First-principles data

Compound	Space group	Case	Method	Remark	Result
gas-phase dissociation Ti(NCO)(NMe2)3 → Ti(NCO)(NMe2)2 + NMe2	-	-	B2GP-PLYP-D3(BJ)//ωB97X-D3(BJ)	not checked against measurements	BDE(0 K) 3.65 eV
an As dangling bond (backed by one As, one Ga and one In) with added Cl near the interface of Al2O3 on As-terminated In0.5Ga0.5As(001)	-	1.3 Å into the In0.5Ga0.5As from interface 2, the lower As-terminated (001) face of In0.5Ga0.5As against Al2O3	HSE06	one site in one model; the passivant also bonds to other atoms	total spin magnetization in charge state +1 1 μ_B; nearest-neighbour distance of the Cl atom (Cl–As), q = +1 2.356 Å; IAO charge of the Cl atom, charge state +1 -0.19 e; Hirshfeld spin population of the most spin-polarized atom, As, charge state +1 0.73 μ_B
Cl-Si(100) surface (2×1, 1 Cl on each dimer atom)	-	etch step (*Si)2(*SiCl)SiCl + HCl(g) → (*Si)(*SiCl)SiCl2 + *SiH (HCl breaking the Si-Si back bond; doped with P; P in place of a subsurface Si, two bonds from the site), 1.18 nm² cell	HSE06-D3(BJ)//r2SCAN+rVV10	not checked against measurements; a state is metallic, and so sensitive to the k-mesh; its electronic state is in doubt	adsorption energy of the pre-reaction complex (negative if exothermic) -0.13 eV; energy change on forming the product from the separated reactants at the most favourable site identified 0.15 eV
low-cristobalite SiO₂(101) (single-silanol coverage: 4.9 nm⁻²)	-	band of the Si-O stretch of OH bonded to Si (mixed with the bend of OH bonded to Hf and Si; bend of OH bonded to Si; the higher in wavenumber of 2 such; one mode per cell) at the reacting site after the step Hf-O-H* + SiH3(NiPr2) → Hf-O-SiH3* + HNiPr2 (earlier: HfCl4 binds at O-H and loses Cl as HCl, then H2O replaces the grafted group's Cl with OH, releasing HCl (three times)), 1.6 nm² cell	rev-vdW-DF2	such values missed their lab check in r2SCAN+rVV10; the product may have lower forms	harmonic wavenumber 967 cm^-1
In-Ga-Zn oxide (amorphous, 1:1:2 metal atomic ratio)	-	O atom (bonded to 1 Ga and 2 Zn; 3.90 Å from the defect) at an O vacancy holding one H (charge -1; as H on metal; the missing O was bonded to 2 In and 2 Zn; nearest metals Zn at 1.7 Å, Zn at 2.0 Å, In at 2.1 Å, In at 2.1 Å and In at 3.1 Å)	HSE06 on r2SCAN geometries	such values missed their lab check; a learned potential made the glass; it may ionize in a larger cell; metals trap two of the electrons, and in HSE06 such forms are almost never as stable as charge +1	oxygen-17 quadrupolar coupling C_Q 4.76 MHz
a-In-Ga-O (cation ratio In:Ga = 3:1)	-	O atom (bonded to 3 In and 1 Ga; 2.78 Å from the defect) at an O vacancy holding one H (charge +1; as H on metal; the missing O was bonded to 3 In; nearest metals In at 2.2 Å, In at 2.5 Å, In at 2.6 Å, In at 2.8 Å and Ga at 3.0 Å)	HSE06 on r2SCAN geometries	such values missed their lab check; a learned potential made the glass	oxygen-17 quadrupolar coupling C_Q 2.80 MHz
a-InGaZnO₄ at a low density of 4.75 g/cm³	-	O atom (bonded to 2 Ga and 1 Zn; 2.78 Å from the defect) at an O vacancy (charge +2; the missing O was bonded to 2 Ga and 2 Zn; nearest metals Ga at 1.7 Å, Zn at 2.1 Å, Ga at 2.5 Å, Zn at 2.7 Å and Ga at 3.1 Å)	r²SCAN	such values missed their lab check; a learned potential made the glass; includes a lasting rearrangement of the glass	oxygen-17 quadrupolar coupling C_Q 5.11 MHz; ηQ 0.36
ordered Hf₀.₅Zr₀.₅O₂	Pc	Sc substituting for Hf next to Mg substituting for Hf, an ordered alloy, in its lowest form at each charge	HSE06	the pair may not be bound; not checked against measurements	algebraically smallest eigenvalue of Pij, the elastic dipole tensor, in the -3 charge state with EF at the valence-band edge (positive if the crystal expands) -0.3 eV; middle of the three eigenvalues of the elastic dipole P, charge state q = -3, Fermi level pinned at the VBM, P > 0 for expansion 9.0 eV; largest principal value of the elastic dipole tensor in charge state -3 with the Fermi level at the VBM (positive for lattice expansion) 10.1 eV
4H-silicon carbide	-	F interstitial next to Cl substituting for C, 4H polytype, charge +1, spin 1/2, on the hexagonal site of C, about C1 symmetry, nucleus: C with 4 Si at 1.86 to 1.90 Å, 4.38 Å from the atom with the most spin	HSE06	-	¹³C isotropic hyperfine parameter a_iso 30.2 MHz; axial component b of the carbon-13 hyperfine tensor (A∥ = a + 2b) 0.98 MHz; Voronoi spin population of the atom 0.013 electrons; s-orbital spin population in the atom's PAW sphere 0.004 electrons; p-projected spin magnetization within the atom's PAW sphere 0.004 electrons
Cl on O's site in amorphous In-Ga-Zn oxide (In:Ga:Zn = 4:2:3)	-	-	DD-PBE0	a learned potential made the glass; not checked against measurements	standard deviation σ of the site-resolved reaction energies for filling oxygen vacancies of charge +2 from ½Cl₂ to give defects of charge +1 with the Fermi level at the bottom of the conduction band 0.52 eV
Mo(110) + 0.5 ML O (3-fold hollow, 2×1)	-	one impact of a neutral 25 eV Ar atom, incident along the normal, aimed at a point 0.1 Å from the middle of the widest gap between the top atoms, on a line that passes 1.57 Å from Mo 0.1 Å below the top and 1.60 Å from Mo 0.1 Å below the top, slab at 0 K, depths below the host's highest atom, negative above it	r2SCAN molecular dynamics	one trajectory, not a mean	slab kinetic energy at 233 fs 11.01 eV; slab kinetic energy at 359 fs 6.11 eV
amorphous Al₂O₃ film on amorphous InGa₃Zn₂O₈	-	O atom (bonded to 3 Al at 1.83 to 2.06 Å and 1 Sn at 2.18 Å; bonded to the added Sn; 2.0 Å into the amorphous Al2O3 from the interface) at Sn on Ga's site with added H (charge +2; 0.6 Å into the amorphous InGa3Zn2O8 from the interface) in a stack	PBEsol ΔSCF on HSE06 geometries	atoms' shifts narrowly missed their lab check; one small model of the interface; includes a wider rearrangement of the stack; an unsure alignment	O 1s chemical shift from the average binding energy in the bulk-like region of the amorphous Al₂O₃ in the absence of the defect 0.86 eV; initial-state contribution to the O 1s core-level shift relative to the mean line position inside defect-free amorphous Al₂O₃ 1.45 eV; O 1s CLS, screening part (ref. mean line inside defect-free a-Al₂O₃) -0.59 eV